DFT results

At the HSE06 level, an oxygen vacancy (VO) in Zr3Ba4O10 (space group I4/mmm) (Wyckoff position 4e at (0, 0, 0.07)) (remark: further charges may be stable) shows a transition level above valence band (+2/+1) of 3.52 eV, a transition level below conduction band (+2/+1) of 1.16 eV, a transition level above valence band (+1/0) of 4.30 eV and a transition level below conduction band (+1/0) of 0.38 eV.
According to r2SCAN+rVV10, CmTeI (space group Pmmn) has a layer electron affinity of 4.07 eV, a layer thickness between outermost nuclei of 6.79 Å, a layer strain when freed of -0.2 %, a layer spacing in the crystal of 8.69 Å and a shortest contact between layers of 4.28 Å.
At the HSE06 level, an oxygen vacancy (VO) in calcium metagermanate wollastonite (Wyckoff position 2i (0.26, 0.32, 0.27)) (remark: further charges may be stable) shows a transition level above valence band (+2/0) of 1.56 eV and a transition level below conduction band (+2/0) of 3.93 eV.
According to r2SCAN+rVV10 with HSE06 band edges, interstitial hydrogen (H_i) in InGeTe3 (space group R-3) (at the allowed chemical potentials that minimize its formation energy) has a formation energy with Fermi level in mid gap of 1.38 eV.